Ta-site Ge in amorphous Ta$_4$N, mean over sites / RPBE on r2SCAN geometries (remark: not checked against measurements; a learned potential made the glass; other atoms move most in some hops; some hops don't start from their lowest state; some hops differ from the host atom's; sites were chosen for an easy hop of the host's atom) / activation energy of the vacancy hop relative to Ta's own (barrier difference less binding): -0.16 eV